O on C's site with added H near the interface of nitrided SiO2 on the polar faces of 4H-SiC, 0.9 Å deep on the 4H-SiC side of interface 1, nitrided SiO2/Si-face 4H-SiC(0001) / DFT (r2SCAN) (remark: one site in one model; not checked against measurements) / energy gained by moving H from an interstitial site 4.9 Å into 4H-SiC to the bound site, EF at the valence-band edge of 4H-SiC: 0.67 eV / hydrogen binding energy (> 0 if bound) relative to the interstitial 4.9 Å within 4H-SiC, EF at mid-gap of 4H-SiC: 2.61 eV / binding energy of H (positive for bound) referenced to the H interstitial 4.9 Å deep in 4H-SiC, EF at the conduction-band minimum of 4H-SiC: 1.37 eV